Simulation summary

Task: estimate the HSE result for VCoSi in F-43m, #216.
Answer: calculated smallest direct gap 1.976 eV

Task: estimate the GGA-PBEsol result for HfSiS4 in I41/amd, #141 (remark: without LO-TO splitting).
Answer: highest zone-center phonon 580 cm-1